Simulation summary

r²SCAN predicts that Rh1 Sb2 Sc6 (P-62m, No. 189) has a Sc 3d PDOS per atom integrated over occupied states of 1.8, an occupied Sc 3d band centre relative to E_F of -1.73 eV, a Rh 4d PDOS per atom integrated over occupied states of 8.4, an occupied Rh 4d band centre relative to E_F of -2.92 eV, a Sb 5s PDOS per atom integrated over occupied states of 1.6 and an occupied Sb 5s band centre relative to E_F of -10.13 eV. r²SCAN+rVV10 predicts that C12H11NO4 (P-1) has a C 2p PDOS per atom integrated over occupied states of 2.6, a centroid of the occupied C 2p PDOS (E_VBM = 0) of -5.26 eV, a H 1s PDOS per atom integrated over occupied states of 0.7, a centroid of the occupied H 1s PDOS (E_VBM = 0) of -5.51 eV, an O 2p PDOS per atom integrated over occupied states of 4.4 and a centroid of the occupied O 2p PDOS (E_VBM = 0) of -4.12 eV. r²SCAN+rVV10 gives C12H9FN2O (Cc, No. 9) a N 2p PDOS per atom integrated over occupied states of 3.7, a centroid of the occupied N 2p PDOS (E_VBM = 0) of -4.70 eV, a F 2p PDOS per atom integrated over occupied states of 5.3 and a centroid of the occupied F 2p PDOS (E_VBM = 0) of -5.75 eV. r²SCAN predicts that Co8 Ga3 Ge1 Mn4 (R-3m, No. 166) has a Mn 3d PDOS per atom integrated over occupied states of 5.7, an occupied Mn 3d band centre relative to E_F of -2.20 eV, a Co 3d PDOS per atom integrated over occupied states of 8.0, an occupied Co 3d band centre relative to E_F of -1.69 eV, a Ga 4s PDOS per atom integrated over occupied states of 1.2 and an occupied Ga 4s band centre relative to E_F of -7.52 eV. r²SCAN gives Ga2 Ge1 Mn2 (C2/m, No. 12) a Mn 3d PDOS per atom integrated over occupied states of 5.8, an occupied Mn 3d band centre relative to E_F of -2.65 eV, a Ga 4s PDOS per atom integrated over occupied states of 1.2, an occupied Ga 4s band centre relative to E_F of -6.80 eV, a Ga 4p PDOS per atom integrated over occupied states of 2.2 and an occupied Ga 4p band centre relative to E_F of -3.77 eV. r²SCAN predicts that Ag1 Hg1 O4 V1 (C2, No. 5) has an Ag 4d PDOS per atom integrated over occupied states of 9.9, a centroid of the occupied Ag 4d PDOS (E_VBM = 0) of -1.72 eV, a Hg 5d PDOS per atom integrated over occupied states of 9.8, a centroid of the occupied Hg 5d PDOS (E_VBM = 0) of -5.73 eV, a V 3d PDOS per atom integrated over occupied states of 3.0 and a centroid of the occupied V 3d PDOS (E_VBM = 0) of -3.87 eV. r²SCAN predicts that Ag1 Pd1 S4 Sn1 (Imma, No. 74) has an Ag 4d PDOS per atom integrated over occupied states of 9.7, an occupied Ag 4d band centre relative to E_F of -4.14 eV, a Pd 4d PDOS per atom integrated over occupied states of 8.7, an occupied Pd 4d band centre relative to E_F of -4.02 eV, a Sn 5s PDOS per atom integrated over occupied states of 1.2 and an occupied Sn 5s band centre relative to E_F of -8.76 eV. r²SCAN predicts that Cu6FeTiSe8 (P-42m) has a Se 4p PDOS per atom integrated over occupied states of 4.7 and an occupied Se 4p band centre relative to E_F of -3.13 eV.